Computed values

SCAN+rVV10 run on HgGe2S2 (space group R-3m, #166) finished: mean electron effective mass = 0.30 electron masses
mBJ run on Na10AsPO8Te2 (space group P-4m2, #115) finished: mean electron effective mass = 0.52 electron masses
r²SCAN+rVV10 run on NiHfGe (space group F-43m, #216) finished: mean electron effective mass = 0.65 electron masses
rVV10 run on CdAt2 (space group R-3m, #166) finished: mean electron effective mass = 0.10 electron masses
DFT-LDA run on InSbSSe2 (space group P3m1, #156) finished: mean electron effective mass = 0.18 electron masses
r²SCAN run on Zn4As5P3 (space group P1) finished: mean electron effective mass = 0.51 electron masses
BLYP run on Ag4ZnMgSi2S8 (space group Amm2, #38) finished: mean electron effective mass = 0.22 electron masses
r²SCAN run on MgPb3S2Se2 (space group R-3m) finished: mean electron effective mass = 0.27 electron masses
r²SCAN run on AlGaAsSb (space group Pmc2_1, #26) finished: mean electron effective mass = 0.09 electron masses
GGA-PBEsol run on HgNaSe (space group C2/m, #12) (remark: doubtful: it relaxed to a cell whose proportions differ from the given one's by over 8%) finished: mean electron effective mass = 0.22 electron masses
r²SCAN+rVV10 run on CrAsS4 (space group C2/m, #12) (remark: doubtful) finished: mean electron effective mass = 0.75 electron masses
GGA-PBEsol run on NiRuTa2Si2 (space group R3m, #160) finished: mean electron effective mass = 0.23 electron masses
HSE run on Ca2HgI4 (space group R-3m), sheet, 1 layer finished: mean electron effective mass = 0.56 electron masses
GGA-PBEsol run on PbK2Ge2Se4 (space group C2/m, #12) finished: mean electron effective mass = 0.27 electron masses
optB88-vdW run on Ca2HFBrCl (space group I2_12_12_1, #24) finished: mean electron effective mass = 0.66 electron masses
r²SCAN+rVV10 run on MnMg2I6 (space group P-31m, #162) (remark: doubtful) finished: mean electron effective mass = 1.36 electron masses